{"compound": "AlGaSe3", "system": "neutral V_Al in a sheet, 60-atom cell", "method": "HISS", "remark": "doubtful", "VBM depth below vacuum [eV]": 6.5}
{"compound": "CdRb2Ge", "space_group": "Cmcm", "system": "P_Ge, 1 in 8", "method": "PET-OMat-S (machine-learned potential)", "substitution energy [eV]": -0.4}
{"compound": "VPt", "space_group": "P4/mmm", "system": "(110) surface, 9.4 Å film", "method": "r²SCAN", "work function [eV]": 4.7}
{"compound": "Pd4PtTa2", "space_group": "C2/m", "system": "(100) facet, 13.3 Å film", "method": "DFT-LDA", "work function [eV]": 4.5}
{"compound": "Al4AuAg3O8", "space_group": "Imm2", "method": "revTPSS", "remark": "doubtful: it includes the strain energy of another functional's geometry", "E_form [eV atom⁻¹]": -2.0}
{"compound": "NaIBr2", "space_group": "P63/mmc", "system": "(11-20) surface, 9.2 Å film", "method": "DFT-LDA", "electron affinity [eV]": 4.8}
{"compound": "InPbClI2", "system": "sheet", "method": "HSE", "electron affinity [eV]": 3.1}
{"compound": "SnPb3", "space_group": "I-42d", "method": "PET-MAD-S 1.6 (machine-learned potential)", "mean atomic volume [Å³/atom]": 31}
{"compound": "scheelite lutetium orthovanadate", "system": "(101) facet, 13.5 Å film", "method": "r²SCAN", "surface energy γ [J/m^2]": 1.1}
{"compound": "Mo2W3Ta2", "space_group": "C2/m", "system": "neutral Mo_W (8-fold site), 28-atom cell", "method": "r²SCAN", "mean density of states in a window of roughly ±0.4 eV centred on E_F [states/eV per atom]": 0.518}
{"compound": "NbSc2LiO6", "space_group": "R3", "system": "neutral V_Nb, 40-atom cell, from the pure elements", "method": "PET-OMat-S (machine-learned potential)", "ΔE_f [eV]": 15.5}
{"compound": "Mo6Ta", "space_group": "R-3m", "method": "EAM (force field)", "mean atomic volume [Å³/atom]": 16}